Simulation summary

compound  space group  system  functional  remark  result
HCuTlSO5  P21/m, monoclinic  -  GW (G₀W₀@r²SCAN)  doubtful  computed largest gap near E_F 4.454 eV
K3Ta2FeO9  P-3m1, trigonal  neutral O vacancy (V_O) (next to 1 Fe and 1 Ta), relative to the pure elements, supercell of 30 atoms  PBEsol  -  defect formation enthalpy ΔH_f 1.5 eV
MnFePt6Ni  Fmm2, orthorhombic  -  HSEsol  -  magnetization M 1.2 Bohr magnetons per atom
RhPCl2  -  As atom occupying a P lattice site (As_P) in a sheet, 1 in every 9 substituted  r2SCAN  -  lattice parameter a 3.498 Å; vertical distance between the top and bottom atoms 4.875 Å; average nearest-neighbor distance at the 4-coordinate dopant site 2.313 Å; per-atom area change ΔA/A_0 0.846 %
Li3Zn5Ag6  Amm2, orthorhombic  -  AM05  doubtful: it includes the strain energy of another functional's geometry  formation enthalpy -0.1 eV atom⁻¹
V2W5  -  (001) thin film, thickness ≈ 14 Å, indexed as {310} in the underlying cubic cell, Ta substituted for the outermost W  WC  -  workfunction 3.2 eV
CsGaBiH(11-20) surface  P3m1, trigonal  6.8 Å slab  HSE06  -  computed minimum direct energy gap 1.734 eV
Zr2CrZn(110) surface  P4/mmm, tetragonal  4.6 Å slab  r²SCAN+rVV10  -  magnetization M 0.5 Bohr magnetons per atom
IrRhNi2(100) surface  I-4m2, tetragonal  7.2 Å slab  SevenNet-0 (machine-learned potential)  -  surface formation energy 2.1 J/m^2
Y4SeS2(10-11) surface  R-3m, rhombohedral  13.3 Å slab  r2SCAN  -  DOS within ~0.2 eV of E_F 0.632 states/eV per atom
Hf3IrAl3Si2(10-10) surface  P-62m, hexagonal  17.0 Å slab  r2SCAN  -  computed bandgap 0.0 eV
Sr8SnPbO12  R-3  -  LDA  -  energy of mixing ΔE_mix (reference states: Sr4SnO6 and Sr4PbO6, both in space group R-3c) 0.503 meV atom⁻¹
Mg3Se2S  Cm, monoclinic  -  SCAN+rVV10  -  cell volume per atom 25 Å³ per atom
YTa2N4  Cmcm  neutral C interstitial, 42-atom cell, from the pure elements  MACE-MPA-0 (machine-learned potential)  -  defect formation enthalpy ΔH_f 3.2 eV
UPS  P4/nmm  neutral S-on-P antisite, 24-atom cell  r2SCAN  -  DOS within ~0.4 eV of E_F 0.869 states/eV per atom; spin polarization near the Fermi level 72.12 %; total spin moment per cell 18.75 Bohr magnetons; maximum local spin moment 2.267 Bohr magnetons
CuIn4(001) surface  P4/nbm, tetragonal  11.5 Å slab  PBEsol  -  DOS within ~0.2 eV of E_F 0.489 states/eV per atom
Fe2Ni5(100) surface  C2/c, monoclinic  10.9 Å slab  HSE06  -  DOS within ~0.2 eV of E_F 0.276 states/eV per atom; spin polarization near the Fermi level -22.23 %; maximum local spin moment 3.388 Bohr magnetons
GaAl3B2As6  P3m1  Ge substituting for As (site 3 of 6), 1 in 24  HSE06  doubtful  total spin moment per cell 0.000 Bohr magnetons; maximum local spin moment 0.000 Bohr magnetons
CaCu9Cd2  P4/mbm  (100) surface, 12.4 Å film  r²SCAN+SOC  -  DOS within ~0.2 eV of E_F 0.298 states/eV per atom
RbTlS  C2/m  neutral Rb vacancy, 36-atom cell, from the pure elements  r2SCAN  -  defect formation enthalpy ΔH_f 2.6 eV
UAg2Tl2Se4(010) surface  C2/m, monoclinic  4.2 Å slab  r2SCAN  -  magnetization M 0.2 Bohr magnetons per atom
HfCoGe2(101) surface  P4/nmm, tetragonal  10.4 Å slab  r²SCAN+rVV10  -  DOS within ~0.2 eV of E_F 0.579 states/eV per atom
Hf6PtBi  Pm-3, cubic  -  N12-SX  -  DOS within ~0.4 eV of E_F 0.589 states/eV per atom
SrCuO4(001) surface  P-1, triclinic  12.2 Å slab  PBEsol  -  computed bandgap 0.0 eV
Cu2GeS3  Cmc21  (010) surface, 9.6 Å film  r2SCAN  -  electron affinity χ 4.2 eV
L12 Au3Cu  -  Hg atom occupying an Au lattice site (Hg_Au), 4.17% Hg-doped  WC  -  DOS within ~0.4 eV of E_F 0.309 states/eV per atom
Ti2Sn3S10  P-3m1  neutral S-on-Sn antisite (site 2 of 2), 45-atom cell  r²SCAN+D3(BJ)  -  avg. 1NN radial relaxation around the defect (+ outward, − inward) -0.103 Å; largest host-atom relaxation distance 0.106 Å
La2CrAl3  P63/mmc, hexagonal  W atom occupying a Cr lattice site (W_Cr), 1 in every 6 substituted  r2SCAN  -  DOS within ~0.4 eV of E_F 0.588 states/eV per atom; spin polarization near the Fermi level -3.46 %; total spin moment per cell 15.26 Bohr magnetons; maximum local spin moment 3.705 Bohr magnetons
WMoGe2Si2  Amm2, orthorhombic  -  r2SCAN  -  lattice parameter a 4.617 Å; cell length b 4.621 Å; c lattice constant 7.993 Å; calculated density 9.373 g/cm3; mean NN distance 2.621 Å; mean bond length at the W site for 10-fold coordination 2.661 Å
Ti3MoC4  R-3m, rhombohedral  neutral antisite Ti on the Mo sublattice (Ti_Mo), simulation box of 32 atoms  r2SCAN  -  avg. 1NN radial relaxation around the defect (+ outward, − inward) -0.009 Å; largest host-atom relaxation distance 0.011 Å
tetragonal GdNbO4(101) surface  -  9.4 Å slab  PBEsol  -  ionization potential (IP) 5.4 eV
Zr3Ta3Al2C4  P3m1, trigonal  neutral Zr vacancy (V_Zr) (site 1 of 3), relative to the pure elements, supercell of 36 atoms  HSE06  doubtful: it includes the strain energy of another functional's geometry  defect formation enthalpy ΔH_f 5.5 eV